First-principles data

tin monosulfide (Pnma), (010)-oriented surface, t_film = 8.0 Å | GGA-PBEsol | γ_surf: 0.43 J m⁻²